DFT-LDA predicts that NbO$_5$W in I4mm (remark: doubtful: it includes the strain energy of another functional's geometry) has a formation energy per atom of -2.5 eV/atom.
LAK predicts that AsBInN in P3m1 (remark: doubtful: it includes the strain energy of another functional's geometry) has a formation energy per atom of 0.6 eV/atom.
DFT (PBEsol) gives La3FeAl2O9 in Cmmm a formation energy per atom of -3.0 eV/atom.
LAK gives ordered Ga$_{0.25}$Sc$_{0.75}$N in I4/mmm (remark: doubtful: it includes the strain energy of another functional's geometry) a formation energy per atom of -1.6 eV/atom.
DFT (PBE) gives AsCuO in Pnma (remark: doubtful: it includes the strain energy of another functional's geometry) a formation energy per atom of -0.3 eV/atom.
DFT (PBEsol) gives AlN$_7$Sc$_3$Y$_3$ in R3m (remark: doubtful: it includes the strain energy of another functional's geometry) a formation energy per atom of -1.8 eV/atom.
rev-vdW-DF2 predicts that S$_2$Se$_2$SnTa in P3m1 has a formation energy per atom of -0.5 eV/atom.
DFT (PBEsol) gives HfMoSi4 in Cmme a formation energy per atom of -0.5 eV/atom.
DFT (PBEsol) gives a free-standing 2D crystal of Bi$_2$InSb$_3$Se$_9$ a formation energy per atom of -0.3 eV/atom.
DFT (r2SCAN) predicts that O$_4$SiTi in F222 (remark: doubtful: it includes the strain energy of another functional's geometry) has a formation energy per atom of -3.1 eV/atom.
DFT (PBE) gives HfGe2TiO8 in Pmm2 (remark: doubtful: it includes the strain energy of another functional's geometry) a formation energy per atom of -2.2 eV/atom.
MACE-MPA-0 (machine-learned potential) gives AlNi in R$\bar{3}$m a formation energy per atom of -0.4 eV/atom. Measurements on AlNi (B2, Pm-3m) find a formation enthalpy of -120 kJ/mol.
PBE+D3(BJ) predicts that MoPtSe$_3$Te in P3m1 has a formation energy per atom of -0.2 eV/atom.
r2SCAN+D3(BJ) gives Cs2AuPCl6 in P4/mmm a formation energy per atom of -1.3 eV/atom.
PET-OMAD-S (machine-learned potential) predicts that AgCl$_6$CsKLa in F$\bar{4}$3m has a formation energy per atom of -1.7 eV/atom.
SevenNet-0 (machine-learned potential) gives STeW in P$\bar{6}$m2 (remark: doubtful: it includes the strain energy of another functional's geometry) a formation energy per atom of -0.4 eV/atom.
PET-OMat-S (machine-learned potential) predicts that Au4PbSiP2Sb2 in Amm2 has a formation energy per atom of 0.1 eV/atom.
PET-OMat-S (machine-learned potential) predicts that ordered GaAs$_{0.75}$Sb$_{0.25}$ in Amm2 has a formation energy per atom of -0.3 eV/atom.
PET-OMAD-S (machine-learned potential) gives Hg$_3$SeTe$_5$Zn$_3$ in P3m1 a formation energy per atom of -0.3 eV/atom.
PET-OMat-S (machine-learned potential) gives C$_2$NbSi in P3m1 a formation energy per atom of 0.1 eV/atom.
DFT (PBE) predicts that CSi in P$\bar{6}$m2 (remark: doubtful: it includes the strain energy of another functional's geometry) has a formation energy per atom of 1.0 eV/atom. In experiments on CSi (cubic, beta, F-43m), the formation enthalpy is -65.3 kJ/mol (298.15 K).
DFT (PBE) predicts that TaNb3V2C3 in Cm (remark: doubtful: it includes the strain energy of another functional's geometry) has a formation energy per atom of -0.5 eV/atom.
DFT (PBE) predicts that Cr$_4$FeZr$_9$ in P6$_3$/mmc has a formation energy per atom of 0.0 eV/atom.
DFT (PBEsol) predicts that AlAsIn$_2$Sb$_2$ in P3m1 has a formation energy per atom of -0.1 eV/atom.
AM05 gives ordered Cd$_{0.5}$Zn$_{0.5}$S$_{0.5}$Se$_{0.5}$ in P3m1 (remark: doubtful: it includes the strain energy of another functional's geometry) a formation energy per atom of -0.6 eV/atom.
DFT (PBEsol) gives Ta2O4S in C2/m a formation energy per atom of -2.2 eV/atom.
DFT (PBEsol) predicts that PtSi$_3$W$_2$ in Cm has a formation energy per atom of -0.2 eV/atom.
DFT (PBE) predicts that Al$_2$BiLaO$_6$ in R32 has a formation energy per atom of -2.6 eV/atom.
DFT (PBE) predicts that PdNi2 in P-3m1 has a formation energy per atom of 0.1 eV/atom.
DFT (PBEsol) predicts that CoGePtSi in Pmn2$_1$ (remark: doubtful: it includes the strain energy of another functional's geometry) has a formation energy per atom of -0.5 eV/atom.
DFT (PBE) gives Fe$_8$Ni$_3$Si$_5$ in Pm$\bar{3}$m a formation energy per atom of -0.3 eV/atom.
PBE+D3(BJ) gives C$_2$SbTa in P3m1 a formation energy per atom of 0.6 eV/atom.